HSE06 ΔSCF on r2SCAN+rVV10 geometries run on clean MgO(100) surface, O atom (bonded to C and Al, and to Mg of the surface) of intact adsorbed AlMe2(OiPr), 0.71 nm⁻² coverage (remark: its lab check passed, but had no case like this) finished: binding energy Eb of the oxygen 1s level with respect to the vacuum level of the surface without adsorbates (calibrated to one measured line) = 535.55 eV, XPS chemical shift of O 1s from the substrate component = 1.85 eV
PBEsol ΔSCF on r2SCAN+rVV10 geometries run on clean monoclinic HfO2(001) slab, surface O atom (bonded to 2 Hf, and to C of the adsorbate; 0.1 Å above the adsorbate-free surface's top heavy atom; O-Hf 2.17 to 2.30 Å, O-adsorbate C 1.31 Å) beside reacted hexafluorobutadiene (split into C4F4 (on Hf and O) and 2 × F (on Hf)), 0.95 nm⁻² coverage (remark: its lab check passed, but had no case like this; the surface is metastable, as it has a lower form; other products may be lower) finished: binding energy Eb of the oxygen 1s level with respect to the vacuum level of the surface without adsorbates (calibrated to one measured line) = 538.08 eV, XPS chemical shift of O 1s from the substrate component = 1.89 eV
HSE06 ΔSCF on r2SCAN+rVV10 geometries run on hydroxylated monoclinic ZrO2(-111) surface (4.5 bridging OH/nm²), surface O atom (bonded to 3 Zr, and to P of the adsorbate; 0.6 Å below the adsorbate-free surface's top heavy atom) beside reacted PCl3 (split into ClP (on O) and 2 × Cl (on Zr)), 0.75 nm⁻² coverage (remark: its lab check passed, but had no case like this; other products may be lower) finished: binding energy Eb of the oxygen 1s level with respect to the vacuum level of the surface without adsorbates (calibrated to one measured line) = 536.47 eV, XPS chemical shift of O 1s from the substrate component = 1.84 eV
PBEsol ΔSCF on r2SCAN geometries run on pair of Pt(111) electrodes separated by amorphous ZrO2, O atom (bonded to 3 Zr at 2.10 to 2.17 Å; 3.0 Å into the amorphous ZrO2 from the electrode's outer plane) in a stack (remark: atoms' shifts narrowly missed their lab check; one small model of the interface; the oxide's binding energies are probably too high) finished: O 1s core-electron binding energy (CEBE) from the Fermi level, with one-line calibration to experiment = 529.60 eV
HSE06 ΔSCF on r2SCAN+rVV10 geometries run on bare β-Ga2O3(010), O atom (bonded to H and C; donating an H bond to O) of intact adsorbed HCOOH, coverage 0.73 per nm² (remark: its lab check passed, but had no case like this; the surface is metastable, as it has a lower form; at best metastable, as a reacted form is lower; a bond of the surface opens) finished: binding energy Eb of the oxygen 1s level with respect to the vacuum level of the surface without adsorbates (calibrated to one measured line) = 537.77 eV, XPS chemical shift of O 1s from the substrate component = 1.48 eV
PBEsol ΔSCF on r2SCAN+rVV10 geometries run on clean W(110) surface, O atom (in CO; bonded to C, and to 2 W of the surface) of reacted COS (split into CO (on W) and S (on W)), 0.88 nm⁻² coverage (remark: its lab check passed, but had no case like this; other products may be lower) finished: EB(O 1s) (EF = 0, calibrated to one experimental line) = 531.89 eV
HSE06 ΔSCF on r2SCAN+rVV10 geometries run on bare Cu2O(111), surface O atom (bonded to 2 Cu, and to Si of the adsorbate; 0.3 Å above the adsorbate-free surface's top heavy atom) beside reacted SiH3(NiPr2) (split into C6H16NSi (on Cu and O) and H (on Cu)), coverage 0.81 per nm² (remark: its lab check passed, but had no case like this; another termination may be more stable; the surface is metastable, as it has a lower form; includes a rearrangement of the slab; other products may be lower) finished: binding energy Eb of the oxygen 1s level with respect to the vacuum level of the surface without adsorbates (calibrated to one measured line) = 536.24 eV, XPS chemical shift of O 1s from the substrate component = 0.57 eV
r2SCAN ΔSCF on r2SCAN+rVV10 geometries run on CH3-terminated Si(111) (one CH3 per surface Si atom), O atom (in HO2Ru; bonded to Ru) of reacted RuO4 (split into HORu (with H from the slab, on C) and 3 × O (on Si)), 0.87 nm⁻² coverage (remark: its lab check passed, but had no case like this; other products may be lower; less sure, as electrons probably drifted into a level that the hole pulls down) finished: binding energy Eb of the oxygen 1s level with respect to the vacuum level of the surface without adsorbates (calibrated to one measured line) = 533.67 eV
PBEsol ΔSCF on r2SCAN+rVV10 geometries run on OH-terminated anatase TiO2(001) (4.7 terminal OH nm⁻²), O atom (in CH3O3S; bonded to S, and to Ti of the surface; one of 2 alike) of the adsorbed product of the step OH* + MeSO3H → O3SMe* + H2O, 0.78 nm⁻² coverage (remark: its lab check passed, but had no case like this; the real surface's full reconstruction is left out; the product may have lower forms) finished: binding energy Eb of the oxygen 1s level with respect to the vacuum level of the surface without adsorbates (calibrated to one measured line) = 537.78 eV, XPS chemical shift of O 1s from the substrate component = 2.10 eV
r2SCAN ΔSCF on r2SCAN+rVV10 geometries run on clean GaAs(110) surface, O atom (in OH; bonded to H, and to Ga of the surface) of the adsorbed product of the step H2O → OH* + H* (H2O dissociates at a bond to H), 0.74 nm⁻² coverage (remark: its lab check passed, but had no case like this; the product may have lower forms) finished: binding energy Eb of the oxygen 1s level with respect to the vacuum level of the surface without adsorbates (calibrated to one measured line) = 535.15 eV
PBEsol ΔSCF on r2SCAN+rVV10 geometries run on amorphous Ta2O5 with a surface OH density of 4.7 nm⁻², surface O atom (bonded to 2 Ta, and to Ta of the adsorbate; 1.9 Å below the adsorbate-free surface's top heavy atom) beside the adsorbed product of the step O-H* + O-Ta(NMe2)4* → (O)2Ta(NMe2)3* + HNMe2 (earlier: Ta(NMe2)5 binds at O-H and loses NMe2 as HNMe2), 0.79 nm⁻² coverage (remark: its lab check passed, but had no case like this; one small patch, and a learned potential made the glass; the surface is metastable, as it has a lower form; the product may have lower forms) finished: binding energy Eb of the oxygen 1s level with respect to the vacuum level of the surface without adsorbates (calibrated to one measured line) = 535.73 eV, XPS chemical shift of O 1s from the substrate component = 0.39 eV
PBEsol ΔSCF on r2SCAN+rVV10 geometries run on (101) surface of α-cristobalite SiO2 with a single-silanol density of 4.9 nm⁻², surface O atom (bonded to Si, and to B of the adsorbate; 0.1 Å below the adsorbate-free surface's top heavy atom; one of 2 alike) beside the adsorbed product of the step O-H* + O-BCl2* → (O)2BCl* + HCl (earlier: BCl3 binds at O-H and loses Cl as HCl), 0.61 nm⁻² coverage (remark: its lab check passed, but had no case like this; the product may have lower forms) finished: binding energy Eb of the oxygen 1s level with respect to the vacuum level of the surface without adsorbates (calibrated to one measured line) = 538.41 eV, XPS chemical shift of O 1s from the substrate component = 0.47 eV
r2SCAN ΔSCF run on metal-insulator-metal stack of monoclinic (010) HfO2 with (001) TiN electrodes, O atom (bonded to 3 Hf at 2.02 to 2.13 Å; 2.7 Å from the defect's centre; 4.5 Å into the monoclinic HfO2(010) from the electrode's outer plane) at interstitial C (2.1 Å into the monoclinic HfO2(010) from the electrode's outer plane) in a stack (remark: atoms' shifts narrowly missed their lab check; one small model of the interface; the stack has a lower, rebuilt form; includes a wider rearrangement of the stack; atoms move off their sites; the oxide's binding energies are probably too high) finished: O 1s core-electron binding energy (CEBE) from the Fermi level, with one-line calibration to experiment = 530.59 eV
r2SCAN ΔSCF on r2SCAN+rVV10 geometries run on clean (111) facet of bixbyite-structured Y2O3, surface O atom (bonded to H and 3 Y; 0.2 Å above the adsorbate-free surface's top heavy atom) beside reacted hexafluoroacetylacetone (enol) (split into C5HF6O2 (on Y) and H (on O)), 0.52 nm⁻² coverage (remark: its lab check passed, but had no case like this; other products may be lower) finished: binding energy Eb of the oxygen 1s level with respect to the vacuum level of the surface without adsorbates (calibrated to one measured line) = 536.54 eV, XPS chemical shift of O 1s from the substrate component = 2.73 eV, initial-state term of ΔEB(O 1s) relative to the substrate line = 1.37 eV, ΔBE_final(O 1s) vs. substrate peak = 1.36 eV
RPBE ΔSCF on r2SCAN+rVV10 geometries run on clean Cu(111) surface, O atom (bonded to C and Si, and to Cu of the surface) of intact adsorbed SiPh(OMe)3, 0.67 nm⁻² coverage (remark: its lab check passed, but had no case like this) finished: EB(O 1s) (EF = 0, calibrated to one experimental line) = 532.74 eV
PBEsol ΔSCF on HSE06 geometries run on a-SiO2/β-Ga2O3(001), mean line of the regular O atoms inside the β-Ga2O3 in a stack (remark: one small model of the interface) finished: core-level O 1s binding energy (from the valence band maximum of β-Ga2O3, calibrated to one measured line) = 529.08 eV